Ta48Ge16N [P1], no spin
functional: r2SCAN meta-GGA
mass density: 14.74 g/cm^3
cohesive energy: 7.23 eV/atom
density of states at the Fermi level: 0.565 per eV per atom

tetragonal Zn15Be16GeSe32 [I-4], no spin
functional: B3LYP
mass density: 4.64 g/cm^3

cubic Nb3Al3C [Fd-3m]
functional: r2SCAN meta-GGA
mass density: 6.02 g/cm^3
ΔE vs. competing phases: 34 meV/atom
cohesive energy: 5.89 eV/atom
density of states at the Fermi level: 0.39 per eV per atom

orthorhombic Ca23PtHf4O32 [Cmmm]
functional: r2SCAN meta-GGA
mass density: 4.52 g/cm^3
ΔE vs. competing phases: 52 meV/atom
cohesive energy: 6.06 eV/atom

triclinic Zr7Ge(P2O7)8 [P-1]
functional: PBE0
mass density: 3.03 g/cm^3
ΔE vs. competing phases: 15 meV/atom

CoAs2O6 [P-31m]
functional: r2SCAN+rVV10
mass density: 5.76 g/cm^3
ΔE vs. competing phases: -41 meV/atom
cohesive energy: 4.52 eV/atom

orthorhombic Nb5B6 [Cmmm]
functional: r2SCAN meta-GGA
mass density: 7.40 g/cm^3
cohesive energy: 7.14 eV/atom
density of states at the Fermi level: 0.266 per eV per atom

monoclinic SrTiV2O8 [C2/m]
functional: r2SCAN meta-GGA
mass density: 3.52 g/cm^3
ΔE vs. competing phases: 5 meV/atom
cohesive energy: 6.15 eV/atom

SmTi2Ir2 [I4/mmm]
functional: r2SCAN meta-GGA
mass density: 10.78 g/cm^3
ΔE vs. competing phases: -62 meV/atom
density of states at the Fermi level: 0.98 per eV per atom

orthorhombic GdPd2Ga [Pnma]
functional: r2SCAN meta-GGA
mass density: 9.88 g/cm^3
ΔE vs. competing phases: -16 meV/atom
cohesive energy: 4.65 eV/atom
density of states at the Fermi level: 0.51 per eV per atom

monoclinic CdSe2O5 [C2/c]
functional: r2SCAN meta-GGA
mass density: 4.79 g/cm^3
ΔE vs. competing phases: -11 meV/atom
cohesive energy: 3.52 eV/atom

ZnMn3Te4 [P-43m]
functional: r2SCAN+rVV10
mass density: 5.09 g/cm^3
ΔE vs. competing phases: 30 meV/atom
cohesive energy: 3.29 eV/atom

orthorhombic GaSe (gallium selenide) [Pnnm]
functional: r2SCAN meta-GGA
mass density: 4.69 g/cm^3
ΔE vs. competing phases: 97 meV/atom
cohesive energy: 3.28 eV/atom
observed: GaSe (hexagonal, P63/mmc): density 5.03 g/cm³

monoclinic Sc6Bi5Te [C2/m]
functional: DFT (PBEsol)
mass density: 7.71 g/cm^3
ΔE vs. competing phases: 4 meV/atom
density of states at the Fermi level: 0.29 per eV per atom

Y7InO12 [P1], no spin
functional: r2SCAN meta-GGA
mass density: 5.22 g/cm^3
cohesive energy: 6.83 eV/atom

trigonal GaSiSb [P-3m1]
functional: r2SCAN+rVV10
mass density: 4.77 g/cm^3
ΔE vs. competing phases: 139 meV/atom
cohesive energy: 3.55 eV/atom
density of states at the Fermi level: 0.03 per eV per atom

monoclinic Ga2AlAsSe3 [Cm]
functional: r2SCAN+rVV10
mass density: 4.77 g/cm^3
ΔE vs. competing phases: 51 meV/atom
cohesive energy: 3.68 eV/atom

tetragonal SrGdBi [I4/mmm]
functional: DFT (PBEsol)
mass density: 7.51 g/cm^3
ΔE vs. competing phases: 14 meV/atom
density of states at the Fermi level: 0.93 per eV per atom

tetragonal Ti3PdAl4 [P4/mmm]
functional: r2SCAN meta-GGA
mass density: 4.75 g/cm^3
ΔE vs. competing phases: 19 meV/atom
cohesive energy: 4.63 eV/atom
density of states at the Fermi level: 0.62 per eV per atom

orthorhombic YZr2P3 [Immm]
functional: r2SCAN meta-GGA
mass density: 5.11 g/cm^3
cohesive energy: 5.89 eV/atom
density of states at the Fermi level: 0.345 per eV per atom

UMoO5 [Pcca]
functional: r2SCAN+U
mass density: 7.04 g/cm^3
ΔE vs. competing phases: -16 meV/atom

SrGeSe2 [P21/c]
functional: r2SCAN+rVV10
mass density: 4.71 g/cm^3
ΔE vs. competing phases: 90 meV/atom
cohesive energy: 4.10 eV/atom

orthorhombic ZrSnTe4 [Cmc21]
functional: vdW-DF3-opt2
mass density: 6.36 g/cm^3

hexagonal Ba3FeN3 [P63/m]
functional: r2SCAN meta-GGA
mass density: 5.36 g/cm^3
ΔE vs. competing phases: -55 meV/atom

orthorhombic RbCN3H4 [Pnma]
functional: r2SCAN+rVV10
mass density: 2.69 g/cm^3
ΔE vs. competing phases: -6 meV/atom
cohesive energy: 3.99 eV/atom

4M-yttrium fluoroselenide
functional: r2SCAN+rVV10
mass density: 4.89 g/cm^3
ΔE vs. competing phases: 15 meV/atom
cohesive energy: 5.87 eV/atom

alpha-manganese molybdate
functional: r2SCAN meta-GGA
mass density: 4.21 g/cm^3
ΔE vs. competing phases: 23 meV/atom
cohesive energy: 5.51 eV/atom
observed: density 4.05 g/cm³ (α, 297 K, pycnometry)

orthorhombic MgBe2Te3 [Cmc21]
functional: r2SCAN+rVV10
mass density: 4.57 g/cm^3
ΔE vs. competing phases: 33 meV/atom
cohesive energy: 3.45 eV/atom

Mn3Sn2 [Pnma]
functional: r2SCAN meta-GGA
mass density: 7.24 g/cm^3
ΔE vs. competing phases: -17 meV/atom
cohesive energy: 3.30 eV/atom
density of states at the Fermi level: 0.58 per eV per atom

tetragonal Cu3GeTe4 [I-42m]
functional: r2SCAN+rVV10
mass density: 6.23 g/cm^3
ΔE vs. competing phases: -9 meV/atom
cohesive energy: 3.43 eV/atom
density of states at the Fermi level: 0.41 per eV per atom

monoclinic Mg8Sn8Sb15P [C2]
functional: HSEsol
mass density: 4.71 g/cm^3
ΔE vs. competing phases: 38 meV/atom

Mg2Pd3Sb [P-3m1]
functional: r2SCAN meta-GGA
mass density: 8.18 g/cm^3
ΔE vs. competing phases: 15 meV/atom
cohesive energy: 3.70 eV/atom
density of states at the Fermi level: 0.34 per eV per atom